Computed values

We ran DFT-r2SCAN on C replacing Ge (CGe) (site 2 of 7) in Sn2Si5Ge7 (P1, triclinic) (1-in-14 replacement) and found that its energy of substitution is 1.31 eV.
When P replacing N (PN) in IrSrBN (P4/nmm, tetragonal) (1-in-8 replacement) is calculated with vdW-DF-C09 (remark: doubtful: it includes the strain energy of another functional's geometry), the energy of substitution is 2.52 eV.